First-principles data

| Compound | Space group | Functional | Result | measured |
|---|---|---|---|---|
| Co₁₇Th₂ | R-3m, rhombohedral | DFT-r2SCAN | magnetic polarization J 1.27 T; Fermi-level spin polarization -69 % | saturation moment per atom 1.27 μB (Th2Zn17 type, 0 K) |
| CoNi₂O₈V₂ | Cmce, orthorhombic | r²SCAN+U | magnetic polarization J 0.58 T | - |
| PdPt₃Rh₃ | R-3, rhombohedral | DFT-r2SCAN | magnetic polarization J 0.48 T; Fermi-level spin polarization 20 % | - |
| Al₆VZr | P4/mmm, tetragonal | DFT-r2SCAN | magnetic polarization J 0.012 T; Fermi-level spin polarization -7 % | - |
| Rb2BaHgF8 | P2/m | DFT-r2SCAN | magnetic polarization J 0.10 T | - |
| CrO₄Sn | C2/m, monoclinic | r²SCAN+U | magnetic polarization J 0.36 T | - |
| BrI₂Np | C2/m, monoclinic | r²SCAN+rVV10 | magnetic polarization J 0.28 T | - |
| Ba₄CaCr₄Cu₂F₂₈ | C2, monoclinic | r²SCAN+U | magnetic polarization J 0.17 T | - |
| GeRuYb | P4/nmm, tetragonal | DFT-r2SCAN | magnetic polarization J 0.039 T; Fermi-level spin polarization -66 % | - |
| Ge₂O₆V | C2/c, monoclinic | r²SCAN+U | magnetic polarization J 0.10 T | - |
| Co₂IrRu | I-4m2, tetragonal | DFT-r2SCAN | magnetic polarization J 0.96 T; Fermi-level spin polarization -18 % | - |
| V7S8 | P3121 | DFT-r2SCAN | magnetic polarization J 0.048 T | - |
| AgCu2F8 | I222 | DFT-r2SCAN | magnetic polarization J 0.082 T | - |
| CoMn | Imma, orthorhombic | DFT-r2SCAN | magnetic polarization J 2.47 T; Fermi-level spin polarization -34 % | - |
| BFe₄Gd | P6/mmm, hexagonal | DFT-r2SCAN | magnetic polarization J 0.20 T; Fermi-level spin polarization -19 % | - |
| HOU | F-43m, cubic | DFT-r2SCAN | magnetic polarization J 0.86 T; Fermi-level spin polarization 100 % | - |